| formula | symmetry | system | theory | remark | result |
|---|---|---|---|---|---|
| Mo2C | Pbcn | diffusion of interstitial boron, in the fastest direction, along [001] | RPBE + harmonic transition-state theory on rescaled r2SCAN geometries and vibrations | not checked against measurements; one saddle of the network is mostly a move of host atoms, with an assumed prefactor; most of the impurity would be trapped at vacancies, so a measured diffusivity would be lower | log10 of the diffusivity in m²/s (100 °C) -34.7; log10 of the diffusivity in m²/s (400 °C) -21.8; log10 of the diffusivity in m²/s (800 °C) -15.9; activation energy of diffusion (Arrhenius slope at 400 °C) 2.13 eV; log10 of the diffusion prefactor D0 in m²/s (400 °C) -5.9 |
| additional N atom in a-Ta50Si20N30 | - | mean over cells, no tunneling | RPBE + harmonic transition-state theory on rescaled r2SCAN geometries and vibrations | not checked against measurements; the glass itself settled at a site, which makes this unsure; exchange with the host's own atoms wasn't searched, and may be easier; for H in metallic glasses such barriers are mostly above the measured ones; a learned potential made the glass; may be off by several orders of magnitude | log10 of the diffusivity in m²/s (25 °C) -41.4; log10 of the diffusivity in m²/s (100 °C) -34.4; log10 of the diffusivity in m²/s (400 °C) -21.9 |
| additional O atom in a-TiB2 | - | mean over cells, no tunneling | PBEsol + harmonic transition-state theory on rescaled r2SCAN geometries and vibrations | not checked against measurements; the glass itself settled at a site, which makes this unsure; the glass itself settled at a saddle, which makes this unsure; a most stable site has a host atom moved to another place, and a lower one may have been missed; an unconverged hop may be higher; a lower path may have been missed; for H in metallic glasses such barriers are mostly above the measured ones; a learned potential made the glass; may be off by several orders of magnitude | log10 of the diffusivity in m²/s (25 °C) -63.9; log10 of the diffusivity in m²/s (100 °C) -52.4; log10 of the diffusivity in m²/s (400 °C) -32.0 |
| Ta2C | P-3m1 | diffusion of interstitial boron, in the slowest direction, along [001] | r2SCAN+rVV10 + harmonic transition-state theory on rescaled r2SCAN geometries and vibrations | not checked against measurements; one saddle of the network is mostly a move of host atoms, with an assumed prefactor; a lower path may have been missed | log10 of the diffusivity in m²/s (100 °C) -57.9; log10 of the diffusivity in m²/s (400 °C) -34.9; log10 of the diffusivity in m²/s (800 °C) -24.3; activation energy of diffusion (Arrhenius slope at 400 °C) 3.82 eV; log10 of the diffusion prefactor D0 in m²/s (400 °C) -6.3 |
| Re | P6_3/mmc | diffusion of interstitial fluorine, in the slowest direction, within the (001) plane | r2SCAN+rVV10 + harmonic transition-state theory on rescaled r2SCAN geometries and vibrations | not checked against measurements; most of the impurity would be trapped at vacancies, so a measured diffusivity would be lower; reaching this path from the most stable site may cost more | log10 of the diffusivity in m²/s (100 °C) -27.4; log10 of the diffusivity in m²/s (400 °C) -17.9; log10 of the diffusivity in m²/s (800 °C) -13.6; activation energy of diffusion (Arrhenius slope at 400 °C) 1.57 eV; log10 of the diffusion prefactor D0 in m²/s (400 °C) -6.2 |
| additional S atom in a-WSi2 | - | mean over cells, no tunneling | PBEsol + harmonic transition-state theory on rescaled r2SCAN geometries and vibrations | not checked against measurements; a most stable site has a host atom moved to another place, and a lower one may have been missed; for H in metallic glasses such barriers are mostly above the measured ones; a learned potential made the glass; may be off by several orders of magnitude | log10 of the diffusivity in m²/s (25 °C) -61.3; log10 of the diffusivity in m²/s (100 °C) -50.3; log10 of the diffusivity in m²/s (400 °C) -30.9 |
| ZrB2 | P6/mmm | diffusion of interstitial chlorine, in the fastest direction, along [001] | RPBE + harmonic transition-state theory on rescaled r2SCAN geometries and vibrations | not checked against measurements; most of the impurity would be trapped at vacancies, so a measured diffusivity would be lower | log10 of the diffusivity in m²/s (100 °C) -20.3; log10 of the diffusivity in m²/s (400 °C) -14.0; log10 of the diffusivity in m²/s (800 °C) -11.2; activation energy of diffusion (Arrhenius slope at 400 °C) 1.03 eV; log10 of the diffusion prefactor D0 in m²/s (400 °C) -6.3 |
| TiSi2 | Fddd | diffusion of interstitial iodine, at rest I takes a site of Si and pushes that atom out, with a the shortest axis and c the longest, in the fastest direction, along [001] | RPBE + harmonic transition-state theory on rescaled r2SCAN geometries and vibrations | not checked against measurements; the small cell strains the interstitial, raising its energy; the small cell strains the saddle, raising its energy; one saddle of the network is mostly a move of host atoms, with an assumed prefactor; one hop wasn't confirmed by a DFT saddle, so a barrier may be higher; most of the impurity would be trapped at vacancies, so a measured diffusivity would be lower | log10 of the diffusivity in m²/s (100 °C) -43.1; log10 of the diffusivity in m²/s (400 °C) -26.7; log10 of the diffusivity in m²/s (800 °C) -19.1; activation energy of diffusion (Arrhenius slope at 400 °C) 2.72 eV; log10 of the diffusion prefactor D0 in m²/s (400 °C) -6.3 |